| crystal | space group | system | method | RI at 589 nm (incl. excitons) | experimental value |
|---|---|---|---|---|---|
| CdHfN2 | R-3m, No. 166 | - | HSE06+BSE | 3.090 | - |
| MgZnO2 | P3m1, No. 156 | +1.5% uniaxial strain parallel to [0001] | HSE06+BSE | 1.968 | - |
| Ba2ZrGeO6 | P4/mmm, No. 123 | in the Ba2ZrSnO6 lattice | G0W0+BSE | 2.316 | - |
| YBiO3 | R-3, No. 148 | - | HSE06+BSE | 2.373 | - |
| HfZrO4 | Pmn2_1, No. 31 | - | HSE06+BSE | 2.405 | - |
| B2 CsI | - | P = 1 GPa | HSE06+BSE | 2.046 | CsI (Pm-3m) at ambient pressure: refractive index 1.84 (at 420 nm, Na-activated scintillator) |
| Mg3ZnO4 | C2/m, No. 12 | under biaxial strain of +0.75% in the (100) plane | HSE06+BSE | 1.915 | - |
| akimotoite (MgSiO3) | R-3, No. 148 | +1.5% uniaxial strain parallel to [1-100] | HSE06+BSE | 1.797 | unstrained MgSiO3 (enstatite (orthorhombic)): refractive index 1.65 (at 589 nm, single value) |